How well do first-principles methods describe YAu2Si2 (I4/mmm)?

Lattice constant a. Calculations give 4.248 Å with r2SCAN, 4.209 Å with PBEsol and 4.268 Å with PBE. Experiment gives 4.23 Å (ThCr2Si2 type, X-ray powder diffraction).

Lattice constant c. Calculations give 10.13 Å with PBEsol, 10.18 Å with r2SCAN and 10.24 Å with PBE. In the lab it is 10.18 Å (ThCr2Si2 type, X-ray powder diffraction).